Q: What does binary-encounter-Bethe (BEB) theory on G0W0 levels//ωB97X-D3(BJ) give for gaseous AlMeI2 (name: diiodo(methyl)aluminium) (remark: not checked against measurements)?
A: The total electron-impact ionization cross section at 70 eV is 16.9 Å², the total electron-impact ionization cross section at 100 eV is 15.5 Å², the total electron-impact ionization cross section at 200 eV is 11.3 Å², the total electron-impact ionization cross section at 500 eV is 6.17 Å² and the total electron-impact ionization cross section at 1000 eV is 3.64 Å².

Q: What does r²SCAN-D4/SMD//B3LYP-D4 give for the aqueous cleavage of the Si-N bond of Si(OH)2F-NHSiH3 (a cluster model of silicon nitride) by water (helped by NH3) (3 further explicit waters, etchant at 1 mol/L, an alternative to the lowest path found, associative path) (remark: this method missed its lab check; a structure keeps a stray imaginary mode; ωB97M-V's Si-N barriers are far below those from measured etch rates)?
A: The Gibbs energy barrier at 25 °C (largest rise from the reactants or any minimum reached first) is 35.4 kJ/mol.